First-principles data

At the HSE06 on r2SCAN+rVV10 geometries level, cation-deficient wurtzite ZnO with 6.25% of cation sites vacant to compensate Y on 12.5% of cation sites (zero stress, single Zn39Y6O48 SQS, lowest-energy unconstrained switching path found, 48 f.u. reversed) shows a theoretical E_gap (at the transition state) of 2.45 eV. At the DFT (r2SCAN) level, polar orthorhombic (Pca21) HfO2 with Ba on 6.25% of the cation sites and compensating vacancies on 3.12% of the O sites ((001) epitaxial film, -2% biaxial strain, alloy modeled by one Hf30Ba2O62 SQS) (remark: not checked against measurements) shows a theoretical E_gap (counting any defect levels) of 4.45 eV. According to HSE06 on r2SCAN+rVV10 geometries, polar orthorhombic (Pca21) HfO2 with Lu on 6.25% of the cation sites and compensating vacancies on 1.56% of the O sites (Hf30Lu2O63 SQS supercell, one configuration, matched to the polar phase's (001) plane at -2% biaxial strain, own lowest-energy orientation) (remark: not checked against measurements) has a theoretical E_gap (counting any defect levels) of 4.99 eV. At the HSE06 on r2SCAN+rVV10 geometries level, AbA BcB-stacked Janus bilayer WSSe (S-W-Se/Se-W-S) (biaxially strained by +2%, stacking written from the bottom layer up, anion sites capitalized) (remark: not checked against measurements) shows a theoretical E_gap of 1.52 eV. At the DFT (r2SCAN) level, h-BN-like ZnO with 8.33% Ca substitution on the cation sublattice, layers constrained to be planar (epitaxially strained to the (0001) plane of the wurtzite phase at -2% biaxial strain, single Zn44Ca4O48 SQS) (remark: the same calculation in HSE06 missed its lab check) shows a theoretical E_gap (counting any defect levels) of 1.47 eV. According to HSE06 on r2SCAN+rVV10 geometries, wurtzite GaN with Be on 4.17% of the cation sites and Ge on 4.17% of the cation sites (stress-free, one quasi-random Ga44Be2Ge2N48 cell) (remark: this method missed its lab check) has a theoretical E_gap (counting any defect levels) of 3.23 eV. According to r2SCAN+rVV10, wurtzite-type AlN with zinc substituted on 25% and molybdenum on 8.33% of the cation sites (σ = 0, single SQS configuration, Al32Zn12Mo4N48) (remark: the same calculation in HSE06 missed its lab check; an electronic state is unsure; a structure has almost no gap, so the k-mesh may be too coarse) has a theoretical E_gap (counting any defect levels) of 0.04 eV. At the DFT (r2SCAN) level, antipolar orthorhombic (Pbca) Hf0.5Zr0.5O2 with Er on 6.25% of the cation sites and compensating vacancies on 1.56% of the O sites (clamped to the polar phase's (001) plane at +2% biaxial strain, in its own lowest orientation, one quasi-random Hf15Zr15Er2O63 cell) (remark: not checked against measurements; 4f levels left out) shows a theoretical E_gap (counting any defect levels) of 4.05 eV. According to DFT-PBEsol, magnesium and silicon co-doped AlN, hexagonal BN-like polymorph with planarity enforced, 8.33% and 8.33% of cation sites respectively (epitaxially strained to the (0001) plane of the wurtzite phase at -3% biaxial strain, single Al40Mg4Si4N48 SQS) (remark: the same calculation in HSE06 missed its lab check) has a theoretical E_gap (counting any defect levels) of 3.31 eV. At the DFT-PBEsol level, antipolar Pbca Hf0.5Zr0.5O2 co-doped with 6.25% La on the cation sublattice and 3.12% H on the anion sublattice (σ = 0, single SQS configuration, Hf15Zr15La2O62H2) (remark: not checked against measurements) shows a theoretical E_gap (counting any defect levels) of 3.79 eV. At the DFT (r2SCAN) level, antipolar orthorhombic (Pbca) ZrO2 with Ti on 12.5% of the cation sites (clamped to the polar phase's (001) plane at 0% biaxial strain, in its own lowest orientation, one quasi-random Zr28Ti4O64 cell) (remark: not checked against measurements) shows a theoretical E_gap (counting any defect levels) of 3.31 eV. According to r2SCAN+rVV10, (Nd, H) co-doped rutile TiO2 (1 Ti-site Nd and 1 interstitial H in 16 f.u.) (lowest-energy config. found, stress σ = 0, s.g. P1) (remark: not checked against measurements; the rutile cell is partly reconstructed; the rutile cell can't hold a distortion that may lower it; 4f levels left out) has a theoretical E_gap of 2.32 eV. According to HSE06 on r2SCAN+rVV10 geometries, polar orthorhombic (Pca21) Hf0.5Zr0.5O2 with Ba on 3.12% of the cation sites and compensating vacancies on 1.56% of the O sites ((001)-oriented film at -1% biaxial strain, single Zr16Hf15BaO63 special quasirandom structure, lowest unconstrained polarization-switching path found for 32 formula units) has a theoretical E_gap (at the transition state) of 5.45 eV. According to DFT-PBEsol, Ce-substituted Pbca ZrO2 (antipolar orthorhombic), Ce/(all cations) = 6.25% (Zr30Ce2O64 SQS supercell, one configuration, matched to the polar phase's (001) plane at +3% biaxial strain, own lowest-energy orientation) (remark: not checked against measurements) has a theoretical E_gap (counting any defect levels) of 2.11 eV. According to HSE06 on r2SCAN+rVV10 geometries, wurtzite GaN with Mg on 25% of the cation sites and Mo on 8.33% of the cation sites (stress-free, one quasi-random Ga32Mg12Mo4N48 cell) (remark: this method missed its lab check) has a theoretical E_gap (counting any defect levels) of 1.10 eV. According to HSE06 on r2SCAN+rVV10 geometries, Zn+Zr co-substituted rocksalt Al0.75Sc0.25N (cation-site fractions: 2.08% Zn, 2.08% Zr) (σ = 0, single SQS configuration, Al34Sc12ZrZnN48) (remark: this method missed its lab check) has a theoretical E_gap (counting any defect levels) of 2.69 eV. According to r2SCAN+rVV10, rock-salt MgO with 2 Zn for Mg in 16 formula units (one quasi-random cell, stress-free, space group Fmmm) (remark: not checked against measurements) has a theoretical E_gap of 4.82 eV. At the HSE06 on r2SCAN+rVV10 geometries level, sulfur-substituted Zn0.67Mg0.33O in the wurtzite structure at an anion-site concentration of 4.17% (no applied stress, one quasirandom Zn32Mg16O46S2 supercell, single-domain homogeneous reversal by way of the h-BN-type structure) shows a theoretical E_gap (at the transition state) of 2.93 eV. At the HSE06 on r2SCAN+rVV10 geometries level, wurtzite-type GaN with beryllium substituted on 12.5% and tin on 12.5% of the cation sites (no applied stress, one quasirandom Ga36Be6Sn6N48 supercell, single-domain homogeneous reversal by way of the h-BN-type structure) shows a theoretical E_gap (at the transition state) of 1.70 eV. At the HSE06 on r2SCAN+rVV10 geometries level, non-polar orthorhombic (Pbcn) HfO2 with uncompensated vacancies on 1.56% of the O sites (clamped to the polar phase's (001) plane at 0% biaxial strain, in its own lowest orientation, Hf32O63 cell) (remark: not checked against measurements) shows a theoretical E_gap (counting any defect levels) of 2.79 eV. At the HSE06 on r2SCAN+rVV10 geometries level, monoclinic Hf0.5Zr0.5O2, space group P21/c, with Zn on 6.25% and W on 6.25% of cation sites (σ = 0, single SQS configuration, Hf14Zr14Zn2W2O64) (remark: not checked against measurements) shows a theoretical E_gap (counting any defect levels) of 3.95 eV. According to DFT-PBEsol, anatase-phase TiO2 in which 4 Zn and 8 Ta replace Ti atoms in a cell of 12 formula units (lowest-energy config. found, stress = 0, SG P-1) (remark: not checked against measurements) has a theoretical E_gap of 2.85 eV. According to HSE06 on r2SCAN+rVV10 geometries, cation-deficient wurtzite ZnO with 6.25% of cation sites vacant to compensate Ga on 12.5% of cation sites (zero stress, single Zn39Ga6O48 SQS, lowest-energy unconstrained switching path found, 48 f.u. reversed) has a theoretical E_gap (at the transition state) of 2.48 eV. At the HSE06 on r2SCAN+rVV10 geometries level, B-doped anatase TiO2 (3 B substituting for Ti and 1 interstitial B per 12 formula units) (lowest-energy config. found, stress σ = 0, s.g. P1) (remark: not checked against measurements) shows a theoretical E_gap of 4.19 eV.